formula; symmetry; functional; volume [Å³/atom]
NbYN2I2; C2/m, #12; r2SCAN+D4; 25.5
Cr2S3; Pnma, #62; r2SCAN meta-GGA; 18.1